Computed values

[BEEF-vdW] monoclinic HfSn3S4Te4 [No. 5]: electronic DOS in a window of about ±0.4 eV centered on the Fermi energy = 0.350 states/eV per atom
[TM] monoclinic In5BP6 [No. 12]: electronic DOS in a window of about ±0.4 eV centered on the Fermi energy = 0.316 states/eV per atom
[DFT (r2SCAN)] trigonal Nb4CoPtAl6 [No. 164]: electronic DOS in a window of about ±0.4 eV centered on the Fermi energy = 0.547 states/eV per atom
[DFT (PBEsol)] orthorhombic Nb3Mo13 [No. 38] (remark: doubtful): electronic DOS in a window of about ±0.4 eV centered on the Fermi energy = 0.511 states/eV per atom